First-principles data

1. wurtzite GaN (P63mc), interstitial N next to interstitial N, charge 0, C1 symmetry, local vibrational mode: the 7th highest of 7 found about its light atoms, mostly of atoms other than the defect's N and N, in a phonon gap: DFT-r2SCAN fractional contribution to the kinetic energy of the mode from one nitrogen atom located 1.36 Å from the defect nitrogen 0.40, modal KE fraction (nearby Ga, higher value of 2) 0.12, fraction of the mode's kinetic energy on a Ga atom 1.89 Å from the defect's N atom 0.11, squared amplitude of the normalized mass-weighted eigenvector on a nearby Ga atom (smaller value of 2 such atoms) 0.10, fraction of the mode's kinetic energy on a Ga atom 1.95 Å from the defect's N atom 0.02